Ra2Mg (I4/mmm, No. 139) by anisotropic Eliashberg theory in PBEsol, with spin-orbit coupling => superconducting critical temperature from the anisotropic Eliashberg equations with spin-orbit interaction 0.0 K
Li3MgPb4 (Im-3m) by anisotropic Eliashberg theory in PBEsol, with spin-orbit coupling => superconducting critical temperature from the anisotropic Eliashberg equations with spin-orbit interaction 4.0 K